Task: estimate the linear response in r2SCAN result for Zr₅N₆ (space group C2/m, no. 12).
Answer: λ_ep 0.79

Q: What does DFT-r2SCAN give for TiSc₃N₄ (space group R-3m, no. 166)?
A: The mass density is 4.58 g/cm3, the energy relative to the most stable decomposition products is 3 meV atom⁻¹, the cohesive energy per atom is 6.61 eV/atom and the D(E_F) is 0.17 per eV per atom.

Q: What does DFT-r2SCAN give for La3YO6 (space group Ia-3) (temperature: 300)?
A: The lattice thermal conductivity along the most conductive direction at 300 K (BTE, r2SCAN) is 6.44 W/(m·K), the κ_L (avg., isotopically pure, 300 K, r2SCAN-BTE) is 6.44 W/(m·K), the four-phonon scattering rate of heat-carrying phonons normalized to their total rate at 300 K (Boltzmann equation, r2SCAN functional) is 2.5 %, the phonon MFP at 50% of cumulative κ_L at 300 K from the Boltzmann transport equation with r2SCAN is 87.3 nm, the κ_ph,a (300 K, r2SCAN BTE) is 6.44 W/(m·K) and the b-axis κ_l at T = 300 K obtained by solving the BTE with the r²SCAN functional is 6.44 W/(m·K).

Q: What does DFT-r2SCAN give for CdBaPF (space group P4/nmm, no. 129)?
A: The bulk modulus B is 53 GPa.

Task: estimate the HSE06 with spin-orbit coupling result for MgBeSi2P4 (space group I-4).
Answer: n-region electron density-of-states mass m_de 0.38 m0 and calculated E_g^dir − E_g 0.00 eV

Q: What does DFT-r2SCAN give for the RhNiB(31-1) surface (space group C2/m, no. 12) (without spin polarization)?
A: The vacuum work function is 5.17 eV.

Task: estimate the DFT-r2SCAN result for Mo₄N₃ (space group Imm2, no. 44).
Answer: magnetic moment per atom 0.00 μ_B/atom

Task: estimate the DFT-r2SCAN result for Sn₃Ba₂O₈ (space group P6₃mc, no. 186).
Answer: calculated E_gap 2.51 eV

Task: estimate the r2SCANh result for Bi₂Si₃O₉ (space group P6₃/m, no. 176).
Answer: optical permittivity ε_opt 3.28, frequency of the lowest-lying optic mode at the zone centre 64 1/cm and highest phonon frequency at Γ with the non-analytical term correction 1118 1/cm

Task: estimate the perturbation theory (r2SCAN) result for Sr₂SbBr (space group R-3m, no. 166).
Answer: ion-clamped dielectric constant passed to AMSET 5.7

Task: estimate the DFT-r2SCAN result for the (211) surface of HfRh (space group Pm-3m).
Answer: surface energy 1.76 J m-2

Q: What does r2SCAN+rVV10, with independent particles give for Bi₅Sn₂Na₄ (space group P2/m, no. 10)?
A: The film k at 193 nm is 1.93 and the refractive index n of the film at 193 nm is 0.94.